Simulation summary

| Compound | Symmetry | System | Method | Remark | Result |
|---|---|---|---|---|---|
| Ir2CaC2 | Fddd | - | OFR2 | - | electronic density of states near the Fermi level (within about 0.2 eV) 0.413 states/eV per atom |
| LiZrPtIn | F-43m | - | AM05 | - | compression modulus 134 GPa |
| Zn2Mg4S4TeSe | Cm | shear strain of +3% between the [001] and [010] directions | HSE06 | without LO-TO splitting | highest Γ-point phonon frequency 350 cm^-1 |
| PtIrCaSi2 | I-4m2 | - | PBEsol | - | compression modulus 151 GPa |
| Ta4TiC2N3 | P3m1 | - | HSE06 | - | electronic density of states near the Fermi level (within about 0.2 eV) 0.307 states/eV per atom; spin polarization ratio near the Fermi energy 29.08 %; largest atomic spin magnetic moment 0.421 μ_B |
| HgBa2O2Cl2 | C2/m | using the Sr2HgO2Cl2 cell parameters | LDA | - | computed VBM–CBM gap 3.8 eV |
| Mo2WTaN4 | Pmm2 | - | PET-MAD-S 1.6 (machine-learned potential) | without LO-TO splitting | highest Γ-point phonon frequency 546 cm^-1 |
| In2Ba | Imma | +1.5% equibiaxial strain in (001) | MACE-MPA-0 (machine-learned potential) | - | E_strain 1.942 meV/atom; average in-plane stress (σ_xx + σ_yy)/2 (tensile > 0) 0.627 GPa |
| ReSTe | F-43m | - | r²SCAN | - | frequency of the lowest Γ-point optical mode (negative values denote imaginary frequencies) 91.78 cm^-1 |
| ordered Mg0.25Cd0.75Se0.25Te0.75 | P3m1 | -0.75% uniaxial strain parallel to [11-20] | r²SCAN | - | frequency of the lowest Γ-point optical mode (negative values denote imaginary frequencies) 24.61 cm^-1 |
| ScBi2SbS6 | P1 | +1.2% uniaxial strain along [001] | r²SCAN | - | lattice parameter a 8.069 Å; b-axis lattice constant 8.100 Å; unit-cell edge length c 8.250 Å; ρ 4.849 g/cc; mean distance to the closest neighbouring atom 2.551 Å; d_min(S–first shell) 2.449 Å |
| MoVSi3Ge | Cm | +3% equibiaxial strain in (100) | r²SCAN | - | lattice parameter a 8.452 Å; b-axis lattice constant 3.296 Å; unit-cell edge length c 6.583 Å; ρ 5.966 g/cc; mean distance to the closest neighbouring atom 2.574 Å; d_min(V–first shell) 2.591 Å |